Computed values

r2SCAN+rVV10 gives a short-circuited capacitor of tetragonal P4mm PbZr0.5Ti0.5O3(001) with O-terminated IrO2(101) electrodes (11 cation planes thick, ending in PbO, ordered alloy, rutile IrO2 strained to fit the film, single domain) (remark: this method missed its lab check; the electrode is strained by up to 5.9%; an interface reacted; includes any change in the interface's bonding) a change in the interfacial barrier EC − EF on ferroelectric switching (P away from minus toward the electrode) of 0.47 eV and a λ_eff of the electrode/film interface of 0.026 angstrom. spin-polarized r2SCAN+rVV10 on geometries relaxed without spin predicts that a shorted capacitor of polar (Pca21) ZrO2 (001) between Ti-ended TiN(111) electrodes (8 cation planes thick, rock-salt TiN strained to fit the film, abrupt single-domain model, polarization counted from cubic fluorite, with 1/2 F added for each outermost cation at its top interface, at the bottom electrode) (remark: the same calculation in r2SCAN+rVV10 missed its lab check; a band edge is near the Fermi level in r2SCAN+rVV10, so carriers may spill into the film; electrons in the film probably pin an interface's barrier; includes any change in the interface's bonding) has a change in the interfacial barrier EC − EF on ferroelectric switching (P away from minus toward the electrode) of 0.60 eV. r2SCAN+rVV10 predicts that a shorted metal-ferroelectric-metal structure of Pca2_1 ZrO2(001) with Rh(111) as top and bottom electrodes (8 cation planes thick, fcc Rh strained to fit the film, abrupt single-domain model, polarization counted from cubic fluorite) (remark: this method missed its lab check; includes any change in the interface's bonding) has a change in the interfacial barrier EC − EF on ferroelectric switching (P away from minus toward the electrode) of -0.67 eV and a λ_eff of the electrode/film interface of -0.047 angstrom. RPBE on r2SCAN+rVV10 geometries predicts that a shorted metal-ferroelectric-metal structure of Pca2_1 Hf0.5Zr0.5O2(001) with Mo(110) as top and bottom electrodes (8 cation planes thick, ordered alloy, bcc Mo strained to fit the film, abrupt single-domain model, polarization counted from cubic fluorite, with Nb in place of the metal of the electrode's first plane at its top interface, at the bottom electrode) (remark: the same calculation in r2SCAN+rVV10 missed its lab check; includes any change in the interface's bonding) has a change in the interfacial barrier EC − EF on ferroelectric switching (P away from minus toward the electrode) of -0.07 eV. TASK on r2SCAN+rVV10 geometries predicts that a shorted metal-ferroelectric-metal structure of Pca2_1 Hf0.5Zr0.5O2(111) with Ru(0001) as top and bottom electrodes (6 cation planes thick, ordered alloy, hcp Ru strained to fit the film, abrupt single-domain model, polarization counted from cubic fluorite, with Zr in place of all the outermost cations at its top interface, at the top electrode) (remark: the same calculation in r2SCAN+rVV10 missed its lab check; includes any change in the interface's bonding) has a change in the interfacial barrier EC − EF on ferroelectric switching (P away from minus toward the electrode) of -0.29 eV. PBEsol with a finer k-mesh on r2SCAN+rVV10 geometries gives a polar o-phase (Pca21) HfO2(001) capacitor with VO2-terminated SrVO3(001) top and bottom electrodes shorted together (8 cation planes thick, cubic perovskite SrVO3 strained to fit the film, abrupt single-domain model, polarization counted from cubic fluorite) (remark: the same calculation in r2SCAN+rVV10 missed its lab check; the electrode is strained by up to 7.2%; an electrode reconstructed; sensitive to spin; includes any change in the interface's bonding) a change in the interfacial barrier EC − EF on ferroelectric switching (P away from minus toward the electrode) of -0.82 eV. PBEsol on r2SCAN+rVV10 geometries gives a shorted capacitor of wurtzite Al0.67Sc0.33N (0001) on Pt(111) and under Hf-ended HfN(111) (8 cation planes thick, ordered alloy with zigzag chains of the rarer cation, fcc Pt and rock-salt HfN strained to fit the film, abrupt single-domain model, at the top electrode) (remark: the same calculation in r2SCAN+rVV10 missed its lab check; a band edge may be pinned at the Fermi level; includes any change in the interface's bonding) a change in the interfacial barrier EC − EF on ferroelectric switching (P away from minus toward the electrode) of 0.52 eV. spin-polarized r2SCAN+rVV10 on geometries relaxed without spin predicts that a shorted capacitor of polar (Pca21) Hf0.5Zr0.5O2 (001) between Ti-ended TiN(111) electrodes (8 cation planes thick, ordered alloy, rock-salt TiN strained to fit the film, abrupt single-domain model, polarization counted from cubic fluorite, with Ru in place of the metal of the electrode's first plane at its top interface, at the top electrode) (remark: the same calculation in r2SCAN+rVV10 missed its lab check; includes any change in the interface's bonding) has a change in the interfacial barrier EC − EF on ferroelectric switching (P away from minus toward the electrode) of -1.34 eV.